When the band of the Si-H stretch of SiH bonded to three Si (one mode per cell) at the reacting site after the step SiH2CH3* → SiH* + CH4(g) (at two bonded surface atoms (Si-SiH2CH3 and Si-H)) on Si(110) surface with all other sites capped by H (computational cell 1.3 nm² in area) is calculated with r2SCAN+rVV10 (remark: the product may have lower forms), the harmonic wavenumber is 2160 cm⁻¹, the anharmonic wavenumber ν̃_anh (Morse approximation) is 2081 cm⁻¹ and the harmonic frequency of the deuterated isotopologue (D replacing H) is 1553 cm⁻¹.